Calculated properties

rev-vdW-DF2 predicts that L10 CuNi (space group P4/mmm) (remark: doubtful) has a DOS within ~0.2 eV of EF of 1.099 states/eV per atom.